Simulation summary

Crystal & Symmetry & Case & Functional & Volume [Å³ per atom] \\
\hline
ThCr2Si2-type SrCo$_2$Si$_2$ & - & - & PET-OMat-S (machine-learned potential) & 16.7 \\
TiCo$_3$B & Pm$\bar{3}$m & - & MACE-MPA-0 (machine-learned potential) & 10.9 \\
Rb$_2$LiBi & Cmcm & - & MACE-MPA-0 (machine-learned potential) & 41.9 \\
Pt$_3$Al & Pm$\bar{3}$m & under uniaxial strain of -1.5% in the [111] direction & PBEsol & 14.4 \\